Computed values

- otherwise H-terminated Si(001)-(2×1) with nonrebonded SB steps, reaction SiH2CH3* + H* → SiH2* + CH4(g) (elimination from an adsorbed fragment; the group's CH3 leaves with the other site's H) at two neighbouring atoms of a step's edge (Si-SiH2CH3 and Si-H), lateral cell area of 4.73 nm²: transition-state theory on HSE06-D3(BJ)//r2SCAN+rVV10 (remark: not checked against measurements) decadic logarithm of the kinetic constant for passing over the barrier, k in s⁻¹, at 400 °C -8.3, decadic logarithm of the kinetic constant for passing over the barrier, k in s⁻¹, at 600 °C -3.5, decadic logarithm of the kinetic constant for passing over the barrier, k in s⁻¹, at 800 °C -0.4, decadic logarithm of the kinetic constant for passing over the barrier, k in s⁻¹, at 1000 °C 1.6
- otherwise H-covered Si(001)-2×1, reaction BH2* + H* → BH* + H2(g) (elimination from an adsorbed fragment; the group's H leaves with the other site's H) at the two atoms of one dimer (Ge-BH2 and Ge-H), 2.36 nm² cell: transition-state theory on rev-vdW-DF2//r2SCAN+rVV10 (remark: not checked against measurements; other bonds change too; the surface rearranged as it relaxed) log₁₀ of the first-order rate constant for crossing the barrier from the start of the path, in s⁻¹, at 400 °C 3.9, log₁₀ of the first-order rate constant for crossing the barrier from the start of the path, in s⁻¹, at 600 °C 6.5, log₁₀ of the first-order rate constant for crossing the barrier from the start of the path, in s⁻¹, at 800 °C 8.0, log₁₀ of the first-order rate constant for crossing the barrier from the start of the path, in s⁻¹, at 1000 °C 9.1
- amorphous SiO₂ surface with 4.1 OH groups per square nanometer, reaction O-H* + SiH(NMe2)3 → O-Si(NMe2)3* + H2 (first ligand exchange), lateral cell size 1.45 nm²: transition-state theory on HSE06-D3(BJ)//r2SCAN+rVV10 with a ωB97M-V cluster correction (remark: r2SCAN+rVV10 missed its lab check on barriers; one patch of a glass that a learned potential made) log10 of the rate constant (s⁻¹) for reaction from the adsorbed state at 100 °C -10.6, log10 of the rate constant (s⁻¹) for reaction from the adsorbed state at 200 °C -5.5, log10 of the rate constant (s⁻¹) for reaction from the adsorbed state at 300 °C -2.2, log10 of the rate constant (s⁻¹) for reaction from the adsorbed state at 400 °C 0.2